(CH$_3$)$_3$CNH$_2$* → CH$_3$C(CH$_2$)(CH$_3$)NH$_2$* + H* on EtCp-precovered Ru(0001) (1.9 EtCp/nm²), 1.59 nm² cell by optB88-vdW//rev-vdW-DF2 (remark: the same calculation in rev-vdW-DF2 missed its lab check on clean surfaces' barriers; any barrier to entering the layer is left out) => transition-state energy relative to the gas-phase reactant -0.42 eV
MoCl$_5$* dissociation to MoCl$_4$* + Cl* on Cl/Mo(110) with an initial coverage of 5.3 Cl atoms/nm², 1.12 nm² cell by RPBE//rev-vdW-DF2 (remark: the layer rearranges into a higher form than its reference, and a lower one may exist; the barrier may be too low, as DFT didn't follow the whole path) => transition-state energy relative to the gas-phase reactant -1.51 eV